Q: What does HISS give for HgP2 (space group P43212)?
A: The theoretical band gap Eg is 2.19 eV.

Q: What does r²SCAN give for Ag5Al (010) (space group Cmmm) (6.0-Å-thick slab)?
A: The D(E) averaged from about 0.2 eV below to about 0.2 eV above EF is 0.366 states/eV per atom.